Al₂Ir₂O₇Zn (No. 160)
functional: TASK
calculated TASK lowest direct band gap minus fundamental band gap: 0.14 eV

Cl₄In₃K (No. 11)
functional: TASK
calculated TASK lowest direct band gap minus fundamental band gap: 0.24 eV

ClIn (No. 129)
functional: TASK
calculated TASK lowest direct band gap minus fundamental band gap: 0.09 eV

Ba₃O₉Y₄ (No. 146)
functional: TASK
calculated TASK lowest direct band gap minus fundamental band gap: 0.07 eV

F₆Na₃Sc (No. 146)
functional: TASK
calculated TASK lowest direct band gap minus fundamental band gap: 0.01 eV

CsIn3Br4 (Pmmn)
functional: TASK
calculated TASK lowest direct band gap minus fundamental band gap: 0.26 eV

OSTh (No. 129)
functional: TASK
calculated TASK lowest direct band gap minus fundamental band gap: 0.00 eV

Ga₂O₇Sc₂Zn (No. 186)
functional: TASK
calculated TASK lowest direct band gap minus fundamental band gap: 0.00 eV

BaNiO₅Y₂ (No. 127)
functional: TASK
calculated TASK lowest direct band gap minus fundamental band gap: 0.05 eV

CdCl₆Sn₂ (No. 166)
functional: TASK
calculated TASK lowest direct band gap minus fundamental band gap: 0.14 eV

BrGaTe (No. 58)
functional: TASK
calculated TASK lowest direct band gap minus fundamental band gap: 0.11 eV

perovskite F₃KMg
functional: TASK
calculated TASK lowest direct band gap minus fundamental band gap: 0.30 eV

YWN3 (Cc)
functional: TASK
calculated TASK lowest direct band gap minus fundamental band gap: 0.38 eV

F₃LiMg (No. 161)
functional: TASK
calculated TASK lowest direct band gap minus fundamental band gap: 0.00 eV

LuN₂Sc (No. 166)
functional: TASK
calculated TASK lowest direct band gap minus fundamental band gap: 0.85 eV

HfMgN₂ (No. 166)
functional: TASK
calculated TASK lowest direct band gap minus fundamental band gap: 1.24 eV